First-principles data

Cu2O (cuprous oxide) in R-3m, under uniaxial strain of -1.2% in the [1-100] direction | DFT-PBEsol | average lateral strain: 0.600 %
B3P2Sb in P3m1 | DFT-PBE | density ρ: 4.316 g/cm³ | mean nearest-neighbor separation: 2.001 Å | length of lattice vector a: 3.393 Å | cell length c: 8.343 Å | average B-site bond length (4 nearest neighbors): 2.083 Å
ε-Hf3N2, ε_biax = -1% in the (0001) plane | SevenNet-l3i5 (machine-learned potential) | volume: 13.9 Å³/atom
WTa in Cmmm | DFT-PBEsol | electronic density of states near the Fermi level (within about 0.2 eV): 0.716 states/eV per atom | average electron speed at the Fermi level: 6.618 10⁵ m/s
rutile manganese(II) fluoride | r2SCANh | magnetization M: 0.00 μB/atom
YGa7N8 in Cmmm | DFT-PBE | electronic density of states near the Fermi level (within about 0.4 eV): 0.021 states/eV per atom
W2Se3Te, nanosheet | DFT-HSE06 (remark: doubtful) | E_vac − E_VBM: 5.14 eV
Ga6Mn6Mg in P6/mmm | DFT-PBEsol | formation enthalpy: -0.07 eV atom⁻¹
GeSiO4 in C2 | DFT-PBE | length of lattice vector a: 8.983 Å | b: 5.089 Å | cell length c: 8.480 Å | density ρ: 2.822 g/cm³ | mean nearest-neighbor separation: 1.678 Å | ∠(a, c) of the conventional cell: 90.93 deg
GaVO4 (gallium vanadate) in Pmc21, ε_biax = -1% in the (001) plane | DFT-PBE | largest O–ligand distance in the first coordination shell: 1.982 Å | strain along the (001) plane normal: 1.025 %
Rb2ClBr in P4/mmm | WC | computed smallest direct gap: 4.070 eV
D023 hafnium trialuminide | PET-MAD-S 1.6 (machine-learned potential) | volume: 16.8 Å³/atom